Q: What does r²SCAN give for BeSe (P42/mnm)?
A: The density ρ is 4.045 g/cc, the mean NN distance is 2.215 angstrom, the lattice constant a is 6.274 angstrom, the c-axis length is 3.670 angstrom and the mean Se-site bond distance (CN = 4) is 2.239 angstrom.
As measured, BeSe (sphalerite, F-43m) has a density of 4.315 g/cm³.